According to r²SCAN ΔSCF, a germanium-for-zirconium substitution (Ge_Zr) in baddeleyite (ZrO2) (charge -2, atom: O with 1 Ge at 1.96 Å and 2 Zr at 2.03 to 2.13 Å, 2.0 Å from the defect) (remark: such values missed their lab check) has an O 1s BE shift referenced to the same crystallographic site in the pristine host of -0.47 eV, an O 1s core-level shift with respect to the site-averaged pristine bulk value of -0.69 eV, an initial-state term of ΔEB(O 1s) (defective minus perfect crystal, same site) of -0.37 eV and a final-state relaxation contribution to the O 1s BE shift from the perfect-lattice value at the same site of -0.10 eV.
According to HSE06 ΔSCF, an O atom (bonded to 2 Si at 1.65 to 1.66 Å with an angle of 121°; 2.8 Å from the defect's centre; 1.0 Å into the amorphous SiO2 from the interface at the Si face (0001) of 4H-SiC) at an O dangling bond (backed by one Si) with F in place of the O (charge 0; 3.3 Å into the amorphous SiO2 from the interface at the Si face (0001) of 4H-SiC) in a stack of SiO2 on the basal planes of 4H-SiC (remark: atoms' shifts narrowly missed their lab check; one small model of the interface) has a XPS binding-energy shift of O 1s from the same atom's defect-free value of -0.37 eV.
At the HSE06 ΔSCF level, an O atom (bonded to 1 H at 0.98 Å, 1 Al at 1.92 Å and 1 Zn at 2.07 Å; bonded to the added H; 0.1 Å into the amorphous InGaZn4O7 from the interface) at C on O's site with added H (charge +4; spin moment 1 μB; 1.6 Å into the amorphous InGaZn4O7 from the interface) in a stack of amorphous Al2O3/amorphous InGaZn4O7 heterostructure (remark: atoms' shifts narrowly missed their lab check; one small model of the interface; the mean of any spin-split line; includes a wider rearrangement of the stack; a lower structure may be missing) shows an O 1s core-level shift with respect to the mean binding energy in the interior of a-InGaZn4O7 without the defect of 2.50 eV.
At the LAK ΔSCF on r²SCAN geometries level, an O atom (neighbours Ga at 1.84 Å (which has 4 O), In at 2.09 Å (6 O), In at 2.13 Å (5 O); 2.52 Å from the defect) at an O vacancy holding one H (charge +1; as H on metal; the missing O was bonded to 1 In and 2 Ga; nearest metals Ga at 1.7 Å, In at 2.2 Å, Ga at 2.4 Å, Ga at 2.7 Å and Ga at 3.5 Å) in a-InGaO (In:Ga = 3:1) (remark: not checked against measurements; a learned potential made the glass; without the cell's charged background, about 0.2 eV higher per unit of positive charge) shows an O 1s chemical shift in binding energy, referenced to the average of all O sites in the defect-free film of -0.57 eV.